Calculated properties

Calculations on BaSr5O6 [C2/m] with r2SCAN yield a formation energy of -2.92 eV per atom.
With r2SCAN, we obtain for MgZrO3 [R3c] a theoretical band gap of 5.31 eV.